{"formula": "cesium potassium platinum oxide (CsKPt2O4)", "sg": "Amm2", "case": "(010)-oriented surface, 5.1 Å thick", "xc": "DFT (r2SCAN)", "average distance from each atom to its closest neighbor [angstrom]": 2.148, "film thickness (nucleus to nucleus) [angstrom]": 3.602, "shortest nearest-neighbor distance [angstrom]": 1.956}
{"formula": "Nb11Mo intermetallic", "sg": "Cmmm", "case": "(010)-oriented surface, 13.8 Å thick", "xc": "DFT (r2SCAN)", "average distance from each atom to its closest neighbor [angstrom]": 2.779, "film thickness (nucleus to nucleus) [angstrom]": 11.52, "shortest nearest-neighbor distance [angstrom]": 2.720}